{"compound": "Mo2IrRu5Al4", "space_group": "I4/mmm", "method": "DFT (r2SCAN)", "density ρ [g/cc]": 10.05, "mean distance to the closest neighbouring atom [Å]": 2.599, "cell parameter a [Å]": 4.225, "lattice parameter c [Å]": 18.46, "mean nearest-neighbour (NN) distance of iridium for a coordination number of 13 [Å]": 2.733, "mean nearest-neighbour (NN) distance of ruthenium for a coordination number of 13 [Å]": 2.764}